First-principles data

CdPtTaLi in F4̄3m by hybrid DFT (HSE06) → calculated lowest direct bandgap 1.579 eV
ordered Mg₀.₅Hg₀.₅S in I4̄2d by DFT-PBEsol → lowest zone-center optical phonon frequency (negative if imaginary) 35.12 1/cm
LaIrGe2Sn in I4mm by DFT (r2SCAN) (remark: without LO-TO splitting) → maximum zone-center phonon frequency (no LO-TO splitting) 242 1/cm
MgB2O4 in C2/c by DFT (r2SCAN) (remark: doubtful) → lattice parameter a 9.275 Å
MgCa₂O₃ in P3̄m1 by rigid-ion Morse (force field) → G_VRH 63.54 GPa, polycrystalline Young's modulus (Hill) 164.0 GPa, elastic constant C11 193.5 GPa, elastic constant C12 96.61 GPa, elastic constant C13 93.12 GPa, elastic constant C33 223.0 GPa
CuPt-type In₀.₅Ga₀.₅P by DFT-PBEsol → enthalpy of formation -0.27 eV per atom
ZnFeY₂C in P4/mmm by HSE12s → elastic constant C33 365.3 GPa, elastic constant C44 50.95 GPa, Poisson's ratio (Voigt–Reuss–Hill average) 0.235, longitudinal sound velocity v_l (polycrystalline) 5.898 km/s, shear sound speed (polycrystalline) 3.472 km/s, elastic Debye temperature θ_D 439.3 K
Ag₃SO₄F in P4̄3m, -1% uniaxial deformation along [110] by DFT (r2SCAN) → strain energy per atom 0.099 meV per atom, σ (uniaxial, tension positive) -0.218 GPa